Computed values

Calculations on CoPdPt (I4mm) with vdW-DF-C09 yield a N(E) within ~0.2 eV of E$_{F}$ of 0.995 states/eV per atom, a ⟨v$_{F}$⟩ of 3.748 10⁵ m/s, a spin polarization near E$_{F}$ of -64.13 % and a highest spin moment of any atom of 1.968 μ_B.
With PBE, we obtain for ZrW (Cmmm) a N(E) within ~0.2 eV of E$_{F}$ of 1.188 states/eV per atom and a ⟨v$_{F}$⟩ of 5.245 10⁵ m/s.
Calculations on SnZnSe$_{2}$ (P4mm) with rev-vdW-DF2 yield a N(E) within ~0.2 eV of E$_{F}$ of 0.283 states/eV per atom and a ⟨v$_{F}$⟩ of 4.967 10⁵ m/s.
With revTPSS, we obtain for NbTi3Si4 (Pmmm) a N(E) within ~0.2 eV of E$_{F}$ of 0.575 states/eV per atom.